First-principles data

trigonal W2TiCr2N5 (P3m1); GGA-PBEsol; electronic density of states near the Fermi level (within about 0.4 eV): 0.610 states/eV per atom
rhombohedral Al2ScYN4 (R3m), Zr replacing Y (ZrY), on 1 of 4 sublattice sites; GGA-PBEsol; substitution energy: -0.9 eV
monoclinic Zn2HgMgSe2S2 (Cm); HSE06; density: 5.061 g cm⁻³; mean NN distance: 2.438 angstrom; lattice parameter along the a axis: 15.09 angstrom; b-axis lattice constant: 4.050 angstrom; c: 7.001 angstrom; β (conventional cell): 117.6 deg
monoclinic SnSSe (C2), neutral vacancy on the Sn sublattice (VSn), calculated in a cell of 36 atoms; GGA-PBEsol; average nearest-neighbor outward relaxation at the defect site: -0.780 angstrom; largest displacement magnitude among host-lattice atoms: 1.103 angstrom
orthorhombic AgRu5Y6 (0 0 1) surface (Immm), slab thickness = 14.3 Å; r²SCAN; WF: 3.6 eV
monoclinic AuPd4Pt3 (C2/m), neutral Au on the Pd site (AuPd) (next to 3 Au, 4 Pd and 5 Pt), calculated in a cell of 32 atoms; r²SCAN; electronic density of states near the Fermi level (within about 0.4 eV): 1.388 states/eV per atom
monoclinic Zn2MgSSe2 (Cm), I replacing Se (ISe) (site 3 of 4), on 1 of 8 sublattice sites; r²SCAN; calculated largest eigenvalue gap in the neighborhood of the Fermi level: 2.316 eV; calculated HOMO-LUMO energy gap ΔEHL: 0.000 eV
tetragonal Pt5Y4Ca (P4/mmm); r²SCAN+SOC; calculated band gap Eg: 0.0 eV
Ba2HfMoO6 (Fm-3m), Cs substituting for Ba, 1 in 8; GGA-PBEsol (remark: doubtful); substitution energy: 2.2 eV
monoclinic CuUO4 (P21/c); r²SCAN; cell volume per atom: 13 Å³/atom
tetragonal MnTl2BrCl5 (I4mm); r²SCAN; highest spin magnetic moment among all atomic sites: 3.007 Bohr magnetons; mixing energy relative to Tl2MnBr6 and Tl2MnCl6 in the Fm-3m structure: 1.608 meV atom⁻¹
trigonal ordered Ga0.75Al0.25As (11-20) surface (P3m1), slab thickness = 4.0 Å; r²SCAN; ionization potential: 5.8 eV
orthorhombic WTiB2 (Pmc21), neutral B self-interstitial (B_i), supercell size: 32 atoms, reference: pure elements; HSE06 (remark: doubtful: it includes the strain energy of another functional's geometry); formation enthalpy: 3.8 eV
rhombohedral Zn2Cd3Se2Te3 (R3m); GGA-PBEsol; cell volume per atom: 29 Å³/atom
HfIr5Al4 (P4/mmm); r²SCAN (remark: doubtful); electronic density of states near the Fermi level (within about 0.4 eV): 0.176 states/eV per atom
Cs5HBr4 (I4/mmm); HSE06; lattice parameter along the a axis: 5.140 angstrom; c: 35.96 angstrom; density: 3.444 g cm⁻³; mean NN distance: 3.523 angstrom; minimum interatomic distance: 3.367 angstrom
hexagonal ZrHfCGe (P-6m2), neutral vacancy on the Ge sublattice (VGe) (next to 6 Zr), calculated in a cell of 32 atoms; r²SCAN; electronic density of states near the Fermi level (within about 0.4 eV): 0.402 states/eV per atom
orthorhombic Cu3SbS4 (Pmn21), Br replacing S (BrS) (site 2 of 3), on 1 of 16 sublattice sites; SOGGA11; electronic density of states near the Fermi level (within about 0.4 eV): 0.389 states/eV per atom
EuH2 (Pnma), (001) surface, 6.9 Å film; GGA-PBEsol; electron affinity χ: 2.1 eV
tetragonal BiZnPd6 (P4/mmm), neutral Zn on the Bi site (ZnBi), supercell size: 32 atoms, reference: pure elements; GGA-PBEsol; formation enthalpy: 0.3 eV
orthorhombic ordered Ta1.5Nb2.5N3 (Amm2); r²SCAN; ΔHf: -1.1 eV atom⁻¹
orthorhombic Sn2Lu (0 0 1) surface (Cmcm), slab thickness = 10.6 Å; GGA-PBEsol; electronic density of states near the Fermi level (within about 0.2 eV): 0.666 states/eV per atom
tetragonal MgRbSb (P4/nmm); r²SCAN+D3(BJ); harmonic average of the effective mass of holes over crystal directions: 0.526 mₑ
trigonal Ba2SeH2 (P-3m1); SCAN+rVV10; me*: 0.65 mₑ